Simulation summary

At the r2SCAN level, AgZnGaTe3 [Cm] shows a crystal density of 5.77 g/cm3, a formation energy ΔE_cp relative to the most competing phases of 16 meV per atom and a cohesive energy of 2.73 eV/atom. According to r²SCAN+rVV10, PbSiTe2 [Pm, #6] has a crystal density of 6.46 g/cm3, a formation energy ΔE_cp relative to the most competing phases of 229 meV per atom and a cohesive energy of 3.29 eV/atom. According to r2SCAN, PdAuTe4 [P-3m1] has a crystal density of 8.86 g/cm3, a formation energy ΔE_cp relative to the most competing phases of 30 meV per atom, a cohesive energy of 2.94 eV/atom and a DOS at E_F of 0.64 per eV per atom. At the r2SCAN level, Ag2Mg2Li [Cmcm, #63] shows a crystal density of 5.06 g/cm3, a formation energy ΔE_cp relative to the most competing phases of 12 meV per atom, a cohesive energy of 2.33 eV/atom and a DOS at E_F of 0.29 per eV per atom. At the r2SCAN level, ordered Ge0.5Si0.5O2 [C2221, #20] shows a crystal density of 3.18 g/cm3, a formation energy ΔE_cp relative to the most competing phases of 51 meV per atom and a cohesive energy of 5.69 eV/atom. At the r²SCAN+rVV10 level, L12-ordered Pt3Cr shows a crystal density of 18.11 g/cm3, a formation energy ΔE_cp relative to the most competing phases of -8 meV per atom, a cohesive energy of 5.86 eV/atom and a DOS at E_F of 1.34 per eV per atom. According to r²SCAN+rVV10, Tl4GeS4 [Cc] has a crystal density of 6.86 g/cm3, a formation energy ΔE_cp relative to the most competing phases of -27 meV per atom and a cohesive energy of 3.34 eV/atom. Experiment gives Tl4GeS4 (monoclinic) a density of 6.83 g/cm³ (X-ray density). According to r²SCAN+rVV10, ThBa3S7 [Imm2, #44] has a crystal density of 4.65 g/cm3, a formation energy ΔE_cp relative to the most competing phases of -7 meV per atom and a cohesive energy of 5.19 eV/atom. According to r2SCAN, Chevrel-phase YMo6S8 [R-3] has a crystal density of 5.60 g/cm3, a formation energy ΔE_cp relative to the most competing phases of -29 meV per atom, a cohesive energy of 5.17 eV/atom and a DOS at E_F of 0.37 per eV per atom. According to r²SCAN+rVV10, SrZnSe2 [Amm2] (no spin) has a crystal density of 4.90 g/cm3 and a cohesive energy of 3.72 eV/atom. According to r²SCAN+rVV10, CsTeSe3 [P21/c, #14] has a crystal density of 4.92 g/cm3, a formation energy ΔE_cp relative to the most competing phases of -19 meV per atom and a cohesive energy of 2.84 eV/atom. At the r2SCAN level, Pt6ZrTb [Fm-3m, #225] shows a crystal density of 17.66 g/cm3, a formation energy ΔE_cp relative to the most competing phases of 10 meV per atom and a DOS at E_F of 0.41 per eV per atom. At the r2SCAN level, TaV2C [C2/m] shows a crystal density of 9.61 g/cm3, a formation energy ΔE_cp relative to the most competing phases of 153 meV per atom, a cohesive energy of 6.57 eV/atom and a DOS at E_F of 0.56 per eV per atom. According to r2SCAN, Zn2CaSb2 [P-3m1, #164] has a crystal density of 5.40 g/cm3, a formation energy ΔE_cp relative to the most competing phases of -43 meV per atom and a cohesive energy of 2.59 eV/atom. At the r²SCAN+rVV10 level, RhPt3Bi8 [P2/m] shows a crystal density of 12.56 g/cm3, a formation energy ΔE_cp relative to the most competing phases of 5 meV per atom, a cohesive energy of 3.97 eV/atom and a DOS at E_F of 0.32 per eV per atom. According to r2SCAN, Ni5Fe4 [I4/mmm, #139] has a crystal density of 8.60 g/cm3, a formation energy ΔE_cp relative to the most competing phases of 17 meV per atom, a cohesive energy of 4.75 eV/atom and a DOS at E_F of 0.61 per eV per atom.